Relaxed structures from a DFT study of a Si vacancy near the interface of HfO2/SiO2 on Si(001)

They can include metastable forms and reference structures, such as a clean host or a free molecule. Learned potentials proposed many of the starting structures, and made any amorphous part.

A periodic cell (H4Hf33O130Si121, charge +2), relaxed in r2SCAN:
288
Lattice="10.8885 0 0 0 10.8885 0 1.0762 -0.3654 37.9438" pbc="T T T"
O 2.814 2.689 0.205
Si 3.994 3.81 0.283
O 8.282 8.076 0.263
Si 9.426 9.226 0.256
Si 1.543 1.692 0.403
Si 1.966 6.991 0.352
Si 4.07 9.347 0.426
Si 7.474 1.754 0.545
Si 7.163 6.923 0.485
Si 9.145 3.536 0.601
Si 2.78 0.004 1.632
Si 0.202 8.087 1.572
Si 5.633 2.72 1.676
Si 2.971 5.407 1.75
Si 8.431 10.863 1.737
Si 8.263 5.329 1.814
Si 5.591 8.143 1.766
Si 10.937 2.709 1.871
Si 4.222 1.321 2.992
Si 9.733 6.737 3.012
Si 1.485 9.478 3.012
Si 1.503 4.093 3.094
Si 4.293 6.75 3.14
Si 6.991 9.515 3.067
Si 9.733 1.245 3.213
Si 6.881 4.048 3.174
Si 5.573 -0.034 4.423
Si 2.876 2.671 4.418
Si 2.858 8.128 4.419
Si 8.352 8.102 4.414
Si 8.295 2.652 4.474
Si 0.139 5.42 4.485
Si 0.204 10.776 4.519
Si 5.59 5.405 4.56
Si 1.552 1.294 5.828
Si 6.932 1.304 5.81
Si 4.2 4.02 5.829
Si 9.649 4.031 5.836
Si 1.514 6.771 5.805
Si 6.997 6.767 5.847
Si 9.693 9.434 5.824
Si 4.234 9.464 5.798
Si 8.309 10.818 7.144
Si 5.581 2.671 7.178
Si 11.045 2.665 7.171
Si 2.856 5.403 7.176
Si 5.599 8.111 7.201
Si 11.038 8.08 7.203
Si 2.89 10.805 7.217
Si 8.286 5.374 7.26
Si 4.278 1.287 8.53
Si 9.655 1.3 8.501
Si 1.517 4.041 8.528
Si 6.983 9.474 8.536
Si 6.85 4.025 8.627
Si 4.223 6.726 8.562
Si 9.687 6.743 8.586
Si 1.513 9.407 8.573
Si 2.896 2.661 9.847
Si 10.979 10.777 9.849
Si 5.648 -0.044 9.901
Si 8.284 2.648 9.888
Si 11.067 5.375 9.943
Si 8.29 8.086 9.934
Si 2.905 8.053 9.984
Si 5.429 5.359 10.067
Si 1.521 1.258 11.058
Si 9.649 4.018 11.208
Si 4.328 9.466 11.236
Si 6.972 1.306 11.309
Si 6.893 6.749 11.293
Si 9.646 9.465 11.289
Si 1.525 6.691 11.39
Si 4.011 3.93 11.497
Si 2.964 0.047 12.432
Si 11.143 2.664 12.408
Si 8.328 5.427 12.6
Si 8.307 -0.068 12.724
Si 5.668 2.698 12.738
Si 5.625 8.143 12.715
Si 11.103 8.173 12.667
Si 1.916 4.224 13.182
Si 1.696 9.598 13.817
Si 9.817 1.306 13.854
Si 9.735 6.79 13.947
Si 4.296 1.269 13.96
Si 7.042 4.105 14.078
Si 4.158 6.927 14.1
Si 6.987 9.467 14.184
Si 11.173 5.177 14.846
Si 2.656 2.657 14.941
Si 8.866 2.969 15.146
Si 0.592 0.263 15.156
Si 5.82 5.754 15.325
Si 3.308 8.769 15.32
Si 5.11 10.414 15.33
O 1.492 1.61 15.386
O 10.148 3.997 15.398
Si 8.236 7.823 15.498
O 7.045 6.749 15.754
H 1.134 5.658 15.956
O 2.969 3.484 16.289
O 8.368 2.241 16.509
O 11.321 10.426 16.608
H 5.418 -0.011 16.711
O 5.08 5.438 16.725
O 2.494 8.68 16.754
O 8.892 8.136 16.957
Si 1.312 9.447 17.595
O 6.554 3.603 17.734
Si 2.596 3.415 17.884
O 10.118 5.991 17.902
Si 7.937 2.787 17.986
O 1.11 4.059 18.075
Si 5.359 4.637 18.103
Si 9.797 7.556 18.2
O 11.193 8.362 18.215
O 2.647 1.887 18.382
O 9.271 3.587 18.466
O 3.887 4.131 18.578
Si 10.553 4.597 18.645
O 2.011 10.289 18.769
O 7.48 1.601 18.953
O 5.985 5.544 19.274
Si 2.112 0.848 19.503
O 9.014 7.751 19.621
O 0.617 1.379 19.869
O 6.707 10.146 19.951
Si 7.572 0.619 20.236
O 10.742 4.873 20.206
O 9.176 0.345 20.379
O 3.018 0.741 20.822
Si 6.411 5.225 20.813
Si 10.43 1.112 21.027
O 7.857 4.573 21.074
Si 9.215 8.044 21.219
Hf 6.022 8.874 21.291
O 5.301 4.203 21.439
O 6.406 6.717 21.471
O 10.386 9.016 21.544
O 7.121 1.27 21.632
O 3.284 5.822 21.639
Hf 9.743 4.533 21.83
O 4.174 8.294 21.849
O 10.063 2.491 21.87
O 7.876 8.633 22.034
O 9.341 6.643 22.078
O 1.575 7.763 22.112
O 2.856 3.218 22.164
Si 3.904 4.431 22.191
O 11.075 0.344 22.301
Si 3.038 7.25 22.344
O 5.421 10.34 22.554
Hf 3.169 1.112 22.77
O 11.313 4.88 23.135
Hf 0.716 9.291 23.09
O 2.607 10.029 23.237
Hf 7.591 6.7 23.322
Hf 6.6 0.911 23.523
O 4.917 2.016 23.57
O 1.607 1.874 23.72
O 3.852 4.669 23.845
O 6.485 5.071 23.809
Hf 10.454 1.596 23.936
O 8.877 4.917 23.927
O 8.427 2.042 23.987
O 3.36 7.276 24.02
O 5.893 7.677 24.021
Hf 4.45 9.26 24.107
Hf 1.861 3.889 24.17
O 11.478 7.884 24.627
O 10.651 -0.23 24.706
Hf 10.439 6.091 24.722
O 8.737 7.501 24.78
O 6.232 10.206 24.873
O 3.725 0.389 25.042
Hf 7.518 3.662 25.002
Hf 5.054 5.986 24.977
O 11.008 3.124 25.243
O 6.596 1.726 25.531
O 1.386 5.536 25.46
Hf 4.554 2.25 25.716
O 2.728 3.062 25.889
O 5.598 4.066 25.916
Hf 2.165 7.371 25.992
O 3.725 8.826 26.007
O 6.705 6.321 26.319
O 3.765 6.077 26.495
O 8.618 9.809 26.506
O 9.794 6.037 26.596
Hf 6.835 -0.206 26.741
O 1.464 0.823 26.837
Hf 8.304 7.628 26.777
Hf 10.534 10.47 26.764
O 7.999 3.798 26.901
O 1.284 9.162 26.853
Hf 3.03 10.521 26.89
O 9.929 1.499 27.02
Hf 0.937 2.759 27.139
O 4.697 0.933 27.343
O 6.507 8.86 27.551
Hf 6.507 4.953 27.879
O 9.973 7.974 28.021
O 1.94 6.942 28.056
O 7.267 1.166 28.18
O 10.389 3.949 28.2
O 2.238 3.826 28.31
Hf 8.875 2.531 28.366
O 4.903 3.697 28.436
Hf 3.372 5.511 28.473
O 8.024 6.201 28.543
Hf 9.954 5.89 28.737
O 5.217 6.424 28.837
O 2.774 9.751 28.851
O 10.624 10.37 28.853
Hf 0.833 8.547 28.961
Hf 5.593 1.91 29.188
O 0.917 1.901 29.345
O 7.289 3.495 29.399
Hf 5.762 8.362 29.375
O 5.4 10.512 29.651
O 3.724 1.537 29.894
O 11.064 6.97 30.114
Hf 2.352 3 30.184
O 9.265 1.903 30.267
O 2.9 5.149 30.369
O 7.369 8.22 30.367
Hf 3.598 10.39 30.506
Hf 10.89 0.519 30.566
O 9.524 4.681 30.753
O 4.404 8.499 30.893
O 0.918 9.391 30.875
O 5.848 2.514 31.241
Hf 7.919 3.262 31.379
O 1.935 0.883 31.601
O 1.054 3.72 31.649
Si 7.697 8.428 31.933
Si 10.571 4.526 31.962
O 3.501 3.412 32.059
O 7.063 4.938 32.086
Hf 11.149 7.892 32.113
O 9.159 7.872 32.21
O 9.876 0.106 32.266
O 2.382 7.243 32.26
O 7.445 9.978 32.302
Hf 2.507 5.213 32.431
Si 4.82 2.62 32.504
O 7.813 1.736 32.646
O 11.223 5.842 32.623
O 3.201 9.861 32.704
O 6.495 7.61 32.763
Si 8.403 0.265 32.903
O 4.239 1.149 32.908
O 4.71 5.966 32.939
Hf 4.045 7.979 32.942
Si 2.73 0.496 32.984
O 9.771 3.607 33.081
Si 6.359 5.958 33.083
O 5.414 3.33 33.858
O 11.181 8.715 33.941
O 1.902 0.789 34.311
O 2.419 5.195 34.41
O 8.26 0.068 34.536
O 7.158 5.844 34.513
Si 9.969 3.443 34.727
O 3.408 7.619 34.828
O 11.489 2.892 35.109
O 8.785 2.51 35.288
O 9.615 4.907 35.31
O 9.238 7.458 35.28
Si 1.931 1.955 35.436
O 3.467 2.527 35.377
Si 5.091 2.787 35.365
Si 2.43 6.45 35.415
Si 10.741 8.119 35.353
Si 7.8 1.24 35.535
O 6.187 1.572 35.529
Si 8.459 6.051 35.463
O 11.818 6.982 35.761
O 5.404 3.771 36.65
O 10.77 9.193 36.629
O 1.823 1.249 36.91
O 2.848 5.854 36.894
O 7.829 5.971 36.977
O 8.121 0.755 37.051
H 10.734 3.616 37.236
H 5.795 9.553 37.163
O 4.06 7.842 37.934

A periodic cell (H4Hf33O130Si121, charge -1, net moment 1 μB), relaxed in r2SCAN:
288
Lattice="10.8885 0 0 0 10.8885 0 1.0762 -0.3654 37.9438" pbc="T T T"
O 2.799 2.699 0.116
O 8.263 8.092 0.174
Si 3.974 3.824 0.299
Si 9.411 9.244 0.272
Si 1.537 1.708 0.418
Si 1.947 7.021 0.383
Si 4.043 9.364 0.432
Si 7.147 6.953 0.497
Si 7.452 1.772 0.576
Si 9.118 3.553 0.613
Si 2.765 0.027 1.625
Si 0.18 8.113 1.555
Si 8.419 -0.01 1.725
Si 5.61 2.746 1.664
Si 2.955 5.43 1.733
Si 8.242 5.361 1.802
Si 5.574 8.168 1.751
Si 10.931 2.738 1.855
Si 4.204 1.351 3
Si 9.713 6.767 3.018
Si 1.469 9.501 3.007
Si 1.476 4.135 3.1
Si 4.281 6.769 3.132
Si 6.967 9.547 3.07
Si 9.72 1.273 3.201
Si 6.858 4.077 3.165
Si 5.56 -0.005 4.421
Si 2.863 2.723 4.395
Si 8.332 8.134 4.397
Si 2.849 8.15 4.392
Si 8.276 2.68 4.453
Si 5.579 5.436 4.549
Si 10.997 5.455 4.487
Si 0.194 10.811 4.497
Si 6.916 1.35 5.815
Si 1.536 1.352 5.792
Si 4.189 4.06 5.831
Si 9.6 4.062 5.843
Si 1.501 6.812 5.794
Si 6.985 6.797 5.843
Si 4.214 9.486 5.79
Si 9.672 9.476 5.804
Si 8.306 -0.026 7.133
Si 11.033 2.713 7.14
Si 2.89 -0.005 7.152
Si 5.559 2.704 7.186
Si 2.832 5.442 7.16
Si 5.593 8.134 7.189
Si 11.022 8.127 7.169
Si 8.223 5.398 7.285
Si 4.206 1.365 8.537
Si 9.651 1.356 8.491
Si 1.54 4.028 8.507
Si 9.68 6.765 8.549
Si 1.484 9.538 8.478
Si 6.979 9.513 8.522
Si 4.204 6.758 8.564
Si 6.742 4.071 8.71
Si 11.024 -0.009 9.845
Si 2.893 8.229 9.824
Si 5.648 0.027 9.851
Si 8.29 2.718 9.876
Si 3.077 2.91 9.899
Si 11.095 5.418 9.859
Si 8.305 8.119 9.896
Si 5.21 5.349 10.225
Si 1.631 1.414 10.975
Si 9.691 4.075 11.19
Si 1.637 6.786 11.169
Si 6.894 6.752 11.228
Si 4.348 9.524 11.194
Si 9.707 9.477 11.244
Si 7.021 1.322 11.283
Si 3.323 5.502 12.259
Si 2.981 0.103 12.373
Si 11.145 2.66 12.368
Si 8.346 5.456 12.56
Si 11.161 8.141 12.566
Si 5.719 8.207 12.64
Si 8.364 -0.064 12.684
Si 5.8 2.627 12.792
Si 1.789 4.054 13.466
Si 1.715 9.595 13.727
Si 9.856 1.313 13.851
Si 9.793 6.776 13.91
Si 4.333 1.246 13.953
Si 4.3 6.878 13.981
Si 7.107 4.1 14.066
Si 7.054 9.478 14.165
Si 11.15 5.163 14.916
Si 2.686 2.528 14.99
Si 0.61 0.196 15.124
Si 8.897 2.972 15.15
Si 3.311 8.719 15.196
Si 5.906 5.762 15.28
Si 5.126 10.33 15.268
Si 8.299 7.825 15.438
O 1.575 1.452 15.541
O 10.122 4.011 15.566
O 7.112 6.757 15.773
H 1.036 5.767 16.028
O 3.059 3.369 16.343
O 8.354 2.215 16.507
O 11.271 10.295 16.559
H 5.364 -0.122 16.678
O 5.152 5.423 16.697
O 2.512 8.621 16.672
O 8.952 8.115 16.937
Si 1.334 9.374 17.511
O 6.559 3.562 17.825
Si 2.642 3.387 17.899
O 10.116 5.945 17.945
Si 7.951 2.745 17.973
O 1.138 4.007 18.096
Si 5.377 4.639 18.074
Si 9.835 7.528 18.166
O 11.255 8.294 18.235
O 2.711 1.895 18.503
O 9.286 3.525 18.512
O 3.902 4.17 18.596
Si 10.572 4.539 18.624
O 2.032 10.256 18.685
O 7.526 1.542 18.951
O 5.994 5.55 19.271
Si 2.113 0.774 19.478
O 9.049 7.736 19.613
O 0.608 1.287 19.857
O 6.703 10.108 19.965
Si 7.574 0.582 20.233
O 10.764 4.808 20.206
O 9.164 0.275 20.446
O 2.974 0.628 20.842
Si 6.406 5.191 20.791
Si 10.439 1.053 21.029
O 7.851 4.549 21.098
Si 9.224 8.001 21.203
Hf 6.024 8.82 21.273
O 5.3 4.167 21.433
O 6.389 6.67 21.488
O 7.1 1.245 21.624
O 3.276 5.782 21.65
O 10.374 8.979 21.594
Hf 9.753 4.49 21.797
O 10.075 2.439 21.875
O 4.175 8.255 21.879
O 7.871 8.574 22.022
O 9.351 6.599 22.075
O 1.573 7.723 22.133
O 2.855 3.172 22.156
Si 3.902 4.386 22.18
O 11.104 0.308 22.312
Si 3.036 7.208 22.356
O 5.437 10.284 22.553
Hf 3.154 1.062 22.755
O 11.308 4.835 23.139
Hf 0.717 9.257 23.109
Hf 7.594 6.644 23.305
O 2.613 9.982 23.265
Hf 6.596 0.872 23.507
O 4.91 1.965 23.559
O 1.611 1.84 23.731
O 3.854 4.618 23.84
O 6.483 5.022 23.814
Hf 10.456 1.564 23.93
O 8.875 4.881 23.94
O 8.428 2.002 23.987
O 3.36 7.226 24.033
O 5.897 7.626 24.032
Hf 4.462 9.212 24.103
Hf 1.861 3.852 24.169
O 11.475 7.85 24.644
Hf 10.436 6.056 24.717
O 10.646 10.628 24.713
O 8.73 7.465 24.772
O 6.233 10.17 24.875
Hf 7.52 3.624 25.001
Hf 5.053 5.942 24.977
O 3.727 0.354 25.054
O 11.008 3.086 25.248
O 6.593 1.692 25.522
O 1.385 5.501 25.459
Hf 4.55 2.211 25.702
O 2.729 3.031 25.894
O 5.598 4.027 25.923
Hf 2.167 7.336 25.999
O 3.725 8.791 26.011
O 6.701 6.293 26.322
O 3.766 6.039 26.497
O 8.614 9.782 26.507
O 9.793 6.014 26.594
Hf 6.833 -0.225 26.738
O 1.464 0.791 26.837
Hf 8.304 7.598 26.769
Hf 10.533 10.44 26.772
O 8 3.773 26.899
O 1.288 9.136 26.857
Hf 3.031 10.489 26.892
O 9.928 1.468 27.029
Hf 0.941 2.729 27.147
O 4.699 0.912 27.342
O 6.495 8.846 27.549
Hf 6.51 4.929 27.883
O 9.975 7.956 28.012
O 1.952 6.923 28.059
O 7.266 1.15 28.178
O 10.391 3.929 28.192
O 2.237 3.805 28.309
Hf 8.878 2.51 28.373
O 4.903 3.69 28.448
Hf 3.381 5.483 28.485
O 8.025 6.184 28.538
Hf 9.956 5.868 28.742
O 5.222 6.409 28.838
O 2.776 9.737 28.86
O 10.622 10.347 28.856
Hf 0.834 8.524 28.97
Hf 5.593 1.894 29.198
O 0.915 1.881 29.335
O 7.294 3.48 29.396
Hf 5.752 8.351 29.377
O 5.407 10.514 29.662
O 3.717 1.527 29.881
O 11.07 6.946 30.101
Hf 2.344 2.986 30.193
O 9.273 1.891 30.264
O 2.896 5.127 30.369
O 7.363 8.211 30.358
Hf 3.601 10.385 30.519
Hf 10.889 0.5 30.575
O 9.525 4.677 30.731
O 4.398 8.493 30.884
O 0.904 9.373 30.877
O 5.835 2.518 31.234
Hf 7.916 3.257 31.392
O 1.929 0.87 31.59
O 1.039 3.702 31.645
Si 7.694 8.407 31.928
Si 10.56 4.516 31.955
O 3.486 3.392 32.059
O 7.051 4.935 32.066
Hf 11.148 7.883 32.142
O 2.377 7.226 32.248
O 9.156 7.844 32.178
O 9.866 0.098 32.263
O 7.45 9.956 32.298
Si 4.813 2.61 32.51
Hf 2.499 5.196 32.455
O 7.793 1.709 32.607
O 11.219 5.828 32.614
O 6.486 7.595 32.748
O 3.184 9.846 32.691
Si 8.393 0.251 32.913
O 4.237 1.121 32.861
O 4.702 5.955 32.928
Si 2.72 0.485 32.985
Hf 4.033 7.964 32.96
O 9.736 3.604 33.054
Si 6.352 5.943 33.086
O 5.408 3.319 33.85
O 11.152 8.728 33.93
O 1.888 0.782 34.297
O 2.42 5.204 34.41
O 8.237 0.07 34.532
O 7.151 5.834 34.5
Si 9.948 3.44 34.724
O 3.388 7.616 34.808
O 11.474 2.884 35.054
O 8.748 2.51 35.234
O 9.217 7.462 35.229
O 3.448 2.528 35.312
O 9.6 4.915 35.272
Si 1.916 1.95 35.441
Si 5.075 2.79 35.381
Si 2.412 6.452 35.441
Si 10.713 8.136 35.365
O 6.163 1.562 35.501
Si 8.445 6.057 35.477
Si 7.778 1.239 35.555
O 11.788 6.976 35.699
O 5.391 3.784 36.632
O 10.763 9.204 36.613
O 1.812 1.252 36.895
O 2.821 5.878 36.901
O 8.119 0.778 37.049
O 7.815 5.983 36.967
H 10.663 3.594 37.214
H 5.764 9.568 37.159
O 4.035 7.865 37.889

A periodic cell (H4Hf33O130Si121, charge +2), relaxed in HSE06:
288
Lattice="10.8885 0 0 0 10.8885 0 1.0762 -0.3654 37.9438" pbc="T T T"
O 2.849 2.649 0.233
Si 4.019 3.783 0.297
O 8.305 8.068 0.286
Si 9.456 9.211 0.269
Si 1.572 1.662 0.432
Si 1.994 6.993 0.356
Si 4.091 9.34 0.439
Si 7.188 6.918 0.506
Si 7.498 1.748 0.562
Si 9.16 3.528 0.629
Si 0.232 8.078 1.548
Si 2.802 10.867 1.65
Si 5.665 2.719 1.668
Si 3.008 5.403 1.714
Si 8.471 10.858 1.712
Si 8.285 5.327 1.828
Si 5.613 8.136 1.76
Si 0.077 2.705 1.868
Si 4.25 1.322 2.976
Si 9.776 6.737 3.006
Si 1.512 9.43 3.031
Si 7.024 9.52 3.038
Si 1.542 4.106 3.066
Si 4.322 6.735 3.133
Si 9.757 1.234 3.204
Si 6.902 4.042 3.182
Si 5.601 -0.032 4.372
Si 2.908 2.684 4.37
Si 2.879 8.062 4.44
Si 8.387 8.113 4.364
Si 8.333 2.655 4.465
Si 0.204 5.427 4.456
Si 0.234 10.768 4.489
Si 5.613 5.409 4.552
Si 4.286 9.456 5.736
Si 1.578 1.322 5.764
Si 6.952 1.282 5.776
Si 4.208 4.021 5.814
Si 9.732 4.043 5.79
Si 7.045 6.78 5.794
Si 9.725 9.428 5.789
Si 1.561 6.684 5.887
Si 2.902 -0.064 7.115
Si 11.08 2.644 7.147
Si 5.62 2.721 7.141
Si 5.631 8.113 7.131
Si 8.331 10.814 7.093
Si 8.39 5.412 7.159
Si 11.085 8.095 7.165
Si 2.875 5.241 7.316
Si 4.433 1.156 8.36
Si 9.661 1.305 8.439
Si 7.006 4.052 8.497
Si 4.247 6.761 8.499
Si 9.752 6.753 8.532
Si 1.543 9.489 8.49
Si 7.014 9.473 8.466
Si 1.519 3.776 8.749
Si 11.095 0.042 9.779
Si 8.366 2.705 9.835
Si 5.704 5.489 9.825
Si 2.947 8.18 9.848
Si 5.721 -0.019 9.887
Si 11.105 5.39 9.915
Si 8.408 8.187 9.879
Si 1.621 1.707 10.681
Si 9.635 4.128 11.206
Si 1.584 6.831 11.195
Si 7.002 6.886 11.243
Si 4.315 9.569 11.186
Si 9.75 9.589 11.233
Si 7.055 1.363 11.252
Si 4.626 4.416 11.562
Si 2.952 0.313 12.183
Si 11.11 2.719 12.312
Si 11.135 8.227 12.543
Si 8.333 5.524 12.591
Si 5.666 8.251 12.635
Si 8.355 -0.016 12.666
Si 5.721 2.695 12.664
Si 2.949 5.605 12.664
Si 1.675 9.78 13.58
Si 1.518 4.075 13.675
Si 9.815 1.394 13.826
Si 4.227 1.373 13.871
Si 9.745 6.898 13.918
Si 6.982 4.197 14.013
Si 4.247 7.029 14.072
Si 7.012 9.54 14.142
Si 10.931 5.239 15.038
Si 0.542 0.252 15.098
Si 2.606 2.581 15.056
Si 8.729 3 15.144
Si 3.256 8.921 15.121
Si 5.094 10.494 15.171
Si 5.82 5.831 15.329
Si 8.242 7.902 15.463
O 1.565 1.433 15.552
O 9.816 4.145 15.578
O 7.065 6.807 15.694
H 0.853 5.822 16.124
O 8.185 2.209 16.447
O 3.032 3.392 16.378
O 2.439 8.777 16.543
O 11.149 10.291 16.457
H 5.334 0.089 16.558
O 5.106 5.472 16.725
O 8.892 8.14 16.936
Si 1.247 9.441 17.461
O 6.463 3.565 17.774
Si 2.569 3.435 17.944
O 10.043 5.965 17.938
Si 7.852 2.744 17.963
O 1.055 4.046 18.034
Si 5.322 4.662 18.114
O 11.222 8.299 18.129
Si 9.79 7.547 18.181
O 9.209 3.532 18.398
O 2.639 1.947 18.522
O 3.828 4.238 18.598
Si 10.484 4.546 18.625
O 1.939 10.338 18.596
O 7.447 1.542 18.926
O 5.983 5.552 19.274
Si 2.044 0.808 19.494
O 9.031 7.787 19.602
O 11.43 1.3 19.859
O 6.651 10.11 19.943
Si 7.515 0.58 20.228
O 10.682 4.769 20.185
O 9.112 0.3 20.402
O 2.92 0.616 20.819
Si 6.388 5.203 20.813
Si 10.374 1.061 21.039
O 7.822 4.537 21.075
Si 9.194 8.018 21.213
Hf 5.988 8.833 21.29
O 5.267 4.188 21.421
O 6.383 6.686 21.479
O 7.054 1.242 21.611
O 10.364 8.972 21.579
O 3.24 5.786 21.651
Hf 9.707 4.49 21.835
O 4.148 8.249 21.831
O 10.027 2.445 21.873
O 9.302 6.601 22.042
O 7.851 8.596 22.016
O 2.849 3.172 22.146
O 1.555 7.735 22.13
Si 3.876 4.399 22.184
O 11.025 0.303 22.311
Si 3.016 7.219 22.351
O 5.401 10.29 22.562
Hf 3.132 1.065 22.752
O 11.277 4.833 23.135
Hf 0.698 9.259 23.114
Hf 7.571 6.671 23.322
O 2.592 9.99 23.252
Hf 6.573 0.876 23.514
O 4.878 1.956 23.562
O 1.581 1.843 23.697
O 3.831 4.629 23.835
O 6.468 5.041 23.811
Hf 10.432 1.565 23.941
O 8.852 4.89 23.922
O 8.401 2.008 23.983
O 3.349 7.246 24.022
O 5.875 7.64 24.027
Hf 4.434 9.229 24.127
Hf 1.839 3.853 24.17
O 11.46 7.849 24.643
Hf 10.421 6.055 24.725
O 10.643 10.635 24.72
O 8.727 7.46 24.775
O 6.218 10.18 24.878
Hf 7.491 3.631 25.007
Hf 5.036 5.944 24.98
O 3.706 0.343 25.06
O 10.999 3.083 25.245
O 1.37 5.504 25.446
O 6.568 1.702 25.51
Hf 4.529 2.205 25.702
O 2.706 3.025 25.88
O 5.575 4.029 25.913
Hf 2.151 7.334 26.002
O 3.705 8.791 26.019
O 6.692 6.283 26.318
O 3.747 6.044 26.497
O 8.61 9.778 26.508
O 9.78 6.006 26.597
Hf 6.828 -0.237 26.744
Hf 8.296 7.593 26.778
Hf 10.527 10.445 26.777
O 1.455 0.789 26.854
O 7.975 3.763 26.904
O 1.275 9.133 26.865
Hf 3.015 10.485 26.911
O 9.925 1.471 27.034
Hf 0.927 2.725 27.15
O 4.685 0.913 27.341
O 6.511 8.834 27.558
Hf 6.5 4.929 27.887
O 9.966 7.935 28.019
O 1.928 6.906 28.057
O 7.251 1.146 28.17
O 10.375 3.921 28.202
O 2.233 3.789 28.314
Hf 8.862 2.504 28.373
O 4.9 3.684 28.455
Hf 3.367 5.476 28.481
O 8.017 6.177 28.54
Hf 9.948 5.865 28.737
O 5.206 6.405 28.837
O 2.765 9.718 28.87
O 10.618 10.333 28.858
Hf 0.824 8.516 28.967
Hf 5.584 1.885 29.191
O 0.911 1.873 29.362
O 7.284 3.466 29.407
Hf 5.765 8.34 29.386
O 5.392 10.483 29.64
O 3.723 1.509 29.902
O 11.053 6.94 30.113
Hf 2.349 2.973 30.195
O 9.249 1.862 30.263
O 2.888 5.11 30.37
O 7.367 8.208 30.384
Hf 3.6 10.366 30.519
Hf 10.881 0.485 30.573
O 9.53 4.628 30.782
O 4.417 8.485 30.905
O 0.897 9.357 30.878
O 5.851 2.476 31.251
Hf 7.917 3.23 31.391
O 1.933 0.843 31.61
O 1.066 3.686 31.668
Si 7.707 8.405 31.946
Si 10.583 4.485 31.985
O 3.513 3.391 32.057
O 7.071 4.903 32.115
Hf 11.152 7.857 32.124
O 9.167 7.848 32.21
O 9.879 0.087 32.276
O 2.397 7.212 32.262
O 7.458 9.95 32.328
Hf 2.516 5.186 32.443
Si 4.82 2.587 32.511
O 11.239 5.809 32.618
O 7.825 1.71 32.656
O 3.206 9.834 32.707
O 6.513 7.581 32.775
Si 8.413 0.242 32.922
O 4.231 1.12 32.903
Si 2.728 0.464 32.994
O 4.732 5.949 32.959
Hf 4.057 7.952 32.953
O 9.806 3.575 33.118
Si 6.378 5.934 33.106
O 5.409 3.285 33.868
O 11.183 8.677 33.948
O 1.91 0.761 34.324
O 2.431 5.188 34.416
O 7.179 5.827 34.533
O 8.275 0.048 34.551
Si 9.993 3.413 34.761
O 3.421 7.607 34.83
O 11.508 2.855 35.152
O 8.807 2.479 35.306
O 9.624 4.874 35.339
O 9.26 7.425 35.297
O 3.482 2.482 35.395
Si 5.103 2.746 35.379
Si 2.45 6.439 35.425
Si 10.757 8.095 35.369
O 6.206 1.541 35.534
Si 1.948 1.911 35.465
Si 8.476 6.025 35.489
Si 7.817 1.216 35.555
O 11.84 6.966 35.772
O 10.786 9.169 36.637
O 5.417 3.729 36.658
O 1.859 1.202 36.935
O 2.877 5.855 36.899
O 7.851 5.959 37.001
O 8.134 0.748 37.072
H 5.824 9.56 37.187
H 10.736 3.618 37.264
O 4.08 7.849 37.931
